Simulation summary

Crystal  Theory  TS B···I distance (bond cleavage) [Å]  TS imaginary mode frequency with a frozen slab (absolute value) [1/cm]  Bader charge on the adsorbate in the transition state (net) [e]  Change in forward activation energy on including zero-point energy [eV]
surface reaction BI3_ads → BI2_ads + I_ads on single-crystal Cu(111)  rev-vdW-DF2  2.58  29  -0.41  -0.01